DFT results

## B2 YAu in Pm-3m
LAK results
density of states within about 0.2 eV of the Fermi level: 0.547 states/eV per atom
mean Fermi velocity: 6.817 10⁵ m/s